Q: What does PBEsol on HSE06 geometries give for Sc(Zr)–Nb(Zr) in baddeleyite (ZrO2) (charge +1, spin 1/2, about C1 symmetry, nucleus: O with 2 Zr at 2.05 Å and 1 Sc at 2.14 Å, 2.7 Å from the atom with the most spin) (remark: a lower, rearranged state exists)?
A: The isotropic hyperfine interaction with the oxygen-17 nucleus is -5.77 MHz, the electron–nuclear dipolar coupling constant T for ¹⁷O (A∥ = A_iso + 2T) is -13.7 MHz, the oxygen-17 quadrupole coupling constant (QCC) is 1.23 MHz and the spin-up minus spin-down electron count in the atom's Voronoi cell is 0.089 electrons.

Task: estimate the hybrid DFT (HSE06) result for interstitial O next to interstitial O in HfO2 (Pca21) (charge -1, spin 1/2, about C1 symmetry, nucleus: O with 3 Hf at 2.03 to 2.29 Å, 4.03 Å from the atom with the most spin) (remark: this charge is never the stable one; the electron may be partly the host's own).
Answer: isotropic hyperfine interaction with the oxygen-17 nucleus -4.23 MHz, electron–nuclear dipolar coupling constant T for ¹⁷O (A∥ = A_iso + 2T) -4.55 MHz, oxygen-17 quadrupole coupling constant (QCC) 1.99 MHz, quadrupolar asymmetry parameter η_Q 0.29, spin-up minus spin-down electron count in the atom's Voronoi cell 0.025 electrons and spin-up minus spin-down s occupation in the atom's PAW sphere 0.001 electrons

Task: estimate the r2SCAN on HSE06 geometries result for Ti(Hf)–La(Hf) in ordered Hf0.5Zr0.5O2 (Pc) (polar orthorhombic phase, Hf and Zr in alternate (001) planes, charge 0, spin 1/2, about C1 symmetry, nucleus: O with 2 Hf at 2.05 to 2.13 Å and 1 Zr at 2.18 Å, 2.68 Å from the atom with the most spin) (remark: a lower, rearranged state exists; in a test radical the isotropic part was over 25% off the all-electron value).
Answer: isotropic hyperfine interaction with the oxygen-17 nucleus -9.56 MHz and electron–nuclear dipolar coupling constant T for ¹⁷O (A∥ = A_iso + 2T) -8.75 MHz

Q: What does PBEsol on HSE06 geometries give for V(O)–Si(Y) in cubic Y2O3 (Ia-3) (charge 0, spin 1/2, on the Y site with 6 O at a mean 2.28 Å, about C1 symmetry, nucleus: O with 1 Si at 1.69 Å and 3 Y at 2.42 to 2.47 Å, 1.69 Å from the atom with the most spin) (remark: this charge is never the stable one)?
A: The isotropic hyperfine interaction with the oxygen-17 nucleus is -0.93 MHz, the electron–nuclear dipolar coupling constant T for ¹⁷O (A∥ = A_iso + 2T) is -6.68 MHz, the oxygen-17 quadrupole coupling constant (QCC) is -2.37 MHz and the spin-up minus spin-down electron count in the atom's Voronoi cell is 0.046 electrons.

Q: What does DD-PBE0 on HSE06 geometries give for Y(Al)–Ge(Al) in sapphire (Al2O3) (charge 0, spin 1/2, about C3 symmetry, nucleus: O with 2 Al at 1.83 to 1.85 Å, 1 Ge at 2.12 Å and 1 Y at 2.27 Å, 2.12 Å from the atom with the most spin, mean of 3 alike) (remark: this charge is never the stable one)?
A: The isotropic hyperfine interaction with the oxygen-17 nucleus is -71.5 MHz, the electron–nuclear dipolar coupling constant T for ¹⁷O (A∥ = A_iso + 2T) is -11.5 MHz, the oxygen-17 quadrupole coupling constant (QCC) is 3.23 MHz and the spin-up minus spin-down electron count in the atom's Voronoi cell is 0.069 electrons.

Q: What does hybrid DFT (HSE06) give for an Ir(Ga) center in monoclinic Ga2O3 (charge +2, spin 1, on the Ga site with 6 O at a mean 2.00 Å, about Cs symmetry, nucleus: O with 1 Ir at 1.91 Å and 2 Ga at 1.92 Å, 1.91 Å from the atom with the most spin)?
A: The isotropic hyperfine interaction with the oxygen-17 nucleus is -9.86 MHz, the electron–nuclear dipolar coupling constant T for ¹⁷O (A∥ = A_iso + 2T) is -11.9 MHz, the oxygen-17 quadrupole coupling constant (QCC) is 5.25 MHz, the quadrupolar asymmetry parameter η_Q is 0.75, the spin-up minus spin-down electron count in the atom's Voronoi cell is 0.199 electrons and the spin-up minus spin-down s occupation in the atom's PAW sphere is 0.004 electrons.

Task: estimate the r2SCAN on HSE06 geometries result for Zn(Sn)–N(O) in rutile SnO2 (P4_2/mnm) (charge -2, spin 1/2, about C2v symmetry, nucleus: O with 3 Sn at 2.03 to 2.08 Å, 3.23 Å from the atom with the most spin, mean of 2 alike) (remark: in a test radical the isotropic part was over 25% off the all-electron value).
Answer: isotropic hyperfine interaction with the oxygen-17 nucleus 2.82 MHz and electron–nuclear dipolar coupling constant T for ¹⁷O (A∥ = A_iso + 2T) 0.30 MHz

Q: What does hybrid DFT (HSE06) give for Li(Mg)–Ga(Mg) in rocksalt MgO (charge -1, spin 1/2, about C2v symmetry, nucleus: O with 5 Mg at 2.05 to 2.12 Å and 1 Ga at 2.18 Å, 2.18 Å from the atom with the most spin, mean of 2 alike) (remark: this charge is never the stable one)?
A: The isotropic hyperfine interaction with the oxygen-17 nucleus is -121 MHz, the electron–nuclear dipolar coupling constant T for ¹⁷O (A∥ = A_iso + 2T) is -10.6 MHz, the oxygen-17 quadrupole coupling constant (QCC) is -1.08 MHz, the quadrupolar asymmetry parameter η_Q is 0.01, the spin-up minus spin-down electron count in the atom's Voronoi cell is 0.075 electrons and the spin-up minus spin-down s occupation in the atom's PAW sphere is 0.013 electrons.

Q: What does hybrid DFT (HSE06) give for Y(Hf)–La(Hf) in HfSiO4 (I4_1/amd) (charge 0, spin 1, about C1 symmetry, nucleus: O with 1 Si at 1.60 Å, 1 Y at 2.29 Å and 1 La at 2.38 Å, 5.39 Å from the atom with the most spin) (remark: the defect's images may have set the spin's place)?
A: The isotropic hyperfine interaction with the oxygen-17 nucleus is -9.58 MHz, the electron–nuclear dipolar coupling constant T for ¹⁷O (A∥ = A_iso + 2T) is -30.3 MHz, the oxygen-17 quadrupole coupling constant (QCC) is -6.51 MHz, the quadrupolar asymmetry parameter η_Q is 0.77, the spin-up minus spin-down electron count in the atom's Voronoi cell is 0.364 electrons and the spin-up minus spin-down s occupation in the atom's PAW sphere is 0.005 electrons.

Task: estimate the hybrid DFT (HSE06) result for an Os(Ti) center in antiferrodistortive SrTiO3 (charge +3, spin 1/2, about C1 symmetry, nucleus: O with 2 Ti at 1.89 to 2.02 Å and 4 Sr at 2.74 to 2.78 Å, 4.35 Å from the atom with the most spin) (remark: some of the distortion may be the host's own).
Answer: isotropic hyperfine interaction with the oxygen-17 nucleus -1.18 MHz, electron–nuclear dipolar coupling constant T for ¹⁷O (A∥ = A_iso + 2T) -1.23 MHz, oxygen-17 quadrupole coupling constant (QCC) -0.98 MHz, quadrupolar asymmetry parameter η_Q 0.31, spin-up minus spin-down electron count in the atom's Voronoi cell 0.007 electrons and spin-up minus spin-down p occupation in the atom's PAW sphere 0.006 electrons

Task: estimate the DD-PBE0 on HSE06 geometries result for Zr(Si)–Hf(Si) in alpha-quartz SiO2 (P3_221) (charge -1, spin 1/2, about C1 symmetry, nucleus: O with 1 Si at 1.59 Å and 1 Hf at 1.95 Å, 4.65 Å from the atom with the most spin) (remark: a lower, rearranged state exists).
Answer: isotropic hyperfine interaction with the oxygen-17 nucleus -19.3 MHz, electron–nuclear dipolar coupling constant T for ¹⁷O (A∥ = A_iso + 2T) -2.66 MHz, oxygen-17 quadrupole coupling constant (QCC) -2.88 MHz and spin-up minus spin-down electron count in the atom's Voronoi cell 0.016 electrons

Task: estimate the DD-PBE0 on HSE06 geometries result for O(i)–Hf(In) in bixbyite In2O3 (Ia-3) (charge 0, spin 1/2, on the In site with 6 O at a mean 2.19 Å, about C1 symmetry, nucleus: O with 1 Hf at 2.07 Å, 1 O at 2.09 Å and 2 In at 2.09 to 2.19 Å, 2.09 Å from the atom with the most spin) (remark: this charge is never the stable one).
Answer: isotropic hyperfine interaction with the oxygen-17 nucleus -75.8 MHz, electron–nuclear dipolar coupling constant T for ¹⁷O (A∥ = A_iso + 2T) -64.7 MHz, oxygen-17 quadrupole coupling constant (QCC) -3.83 MHz and spin-up minus spin-down electron count in the atom's Voronoi cell 0.390 electrons

Q: What does hybrid DFT (HSE06) give for vanadium at the Ga position in InGaZnO4 (P2/m) (Ga and Zn ordered in rows, charge 0, spin 1, about Cs symmetry, nucleus: O with 1 V at 1.89 Å, 2 Zn at 1.98 Å and 1 Ga at 2.15 Å, 1.89 Å from the atom with the most spin)?
A: The isotropic hyperfine interaction with the oxygen-17 nucleus is 3.26 MHz, the electron–nuclear dipolar coupling constant T for ¹⁷O (A∥ = A_iso + 2T) is -2.15 MHz, the oxygen-17 quadrupole coupling constant (QCC) is 2.20 MHz, the quadrupolar asymmetry parameter η_Q is 0.32, the spin-up minus spin-down electron count in the atom's Voronoi cell is 0.015 electrons and the spin-up minus spin-down s occupation in the atom's PAW sphere is -0.001 electrons.

Task: estimate the PBEsol on HSE06 geometries result for Fe on Ti's site in rutile TiO2 (P42/mnm) (charge -1, spin 5/2, about D2h symmetry, nucleus: O with 3 Ti at 1.95 to 1.98 Å, 4.52 Å from the atom with the most spin, mean of 2 alike).
Answer: isotropic hyperfine interaction with the oxygen-17 nucleus -0.30 MHz, electron–nuclear dipolar coupling constant T for ¹⁷O (A∥ = A_iso + 2T) -0.20 MHz, oxygen-17 quadrupole coupling constant (QCC) 0.96 MHz and spin-up minus spin-down electron count in the atom's Voronoi cell 0.005 electrons

Q: What does PBEsol on HSE06 geometries give for V(Ge)–Sb(Ge) in rutile GeO2 (P4_2/mnm) (charge -2, spin 1/2, about C1 symmetry, nucleus: O with 2 Ge at 1.91 Å, with the most spin)?
A: The isotropic hyperfine interaction with the oxygen-17 nucleus is -23.4 MHz, the electron–nuclear dipolar coupling constant T for ¹⁷O (A∥ = A_iso + 2T) is -89.4 MHz and the spin-up minus spin-down electron count in the atom's Voronoi cell is 0.601 electrons.